DFT results

| Formula | System | Theory | Remark | log10 of the forward rate coefficient in s⁻¹ at 200 °C | log10 of the forward rate coefficient in s⁻¹ at 300 °C | log10 of the forward rate coefficient in s⁻¹ at 400 °C |
|---|---|---|---|---|---|---|
| BH₂OC(CF₃)(CHC(CF₃)(O))(a) → BHOC(CF₃)(CHC(CF₃)(O))(a) + H(a) on iridium(111) | - | harmonic transition-state theory on optB88-vdW//rev-vdW-DF2 | the same calculation in rev-vdW-DF2 missed its lab check on barriers; a bond is so stretched that an adsorbate may be little more than its pieces; a lower, chelated state may have been missed; the path may not begin at the reactant's pose; no saddle was found on the path | 12.9 | 13.0 | 13.1 |
| reaction Al(hfac)Cl* → AlCl* + hfac* on Al/Cu-terminated θ-CuAl2(101) | hfac: hexafluoroacetylacetonate | harmonic transition-state theory on RPBE//rev-vdW-DF2 | the saddle has no imaginary mode on a rigid slab | -1.0 | 1.6 | 3.4 |